Simulation summary

[r2SCAN] Ba4Mg3ZnGe4 (Imm2): DOS near E_F (about ±0.4 eV) = 0.190 states/eV per atom, enthalpy of mixing ΔH_mix from the P63/mmc end members BaZnGe and BaMgGe = 10.96 meV per atom
[PBEsol] Ni3 Ru1 Si4 Ti4 (Pm), neutral silicon-on-titanium antisite (Si_{Ti}) (site 2 of 4), 24-site supercell: DOS near E_F (about ±0.4 eV) = 0.637 states/eV per atom
[r²SCAN+SOC] HfZrCS (P-3m1), Br substituting for S, 1 in 8: DOS near E_F (about ±0.4 eV) = 0.247 states/eV per atom
[HSE06] N1 Zn3 Zr3 (Fd-3m), vanadium replacing zirconium, on 1 of 12 sublattice sites: DOS near E_F (about ±0.4 eV) = 0.482 states/eV per atom